DFT results

La-Ni-Ir compound La2NiIr2 (Immm, #71)
functional: DFT-r2SCAN
density of states at the Fermi level: 0.43 per eV per atom

Sc4MgRuGa2 (R-3m)
functional: DFT-r2SCAN
density of states at the Fermi level: 0.45 per eV per atom

Nb-W-Mn compound Nb4W3Mn (P4/mmm, #123)
functional: DFT-r2SCAN
density of states at the Fermi level: 0.65 per eV per atom

PrCuSn2 (Cmcm)
functional: DFT-r2SCAN
density of states at the Fermi level: 0.19 per eV per atom

Ca4Ni13C4 (Cmmm)
functional: DFT-r2SCAN
density of states at the Fermi level: 0.53 per eV per atom

Y2Ga3Ge2 (yttrium gallium germanide) (C2/m, #12)
functional: DFT-r2SCAN
density of states at the Fermi level: 0.28 per eV per atom

Cs3CaV2O8 (cesium calcium vanadium oxide) (C2/m, #12)
functional: DFT-r2SCAN
density of states at the Fermi level: 0.43 per eV per atom

La-In-Ga compound La3In3Ga (C2/m, #12)
functional: DFT-r2SCAN
density of states at the Fermi level: 0.69 per eV per atom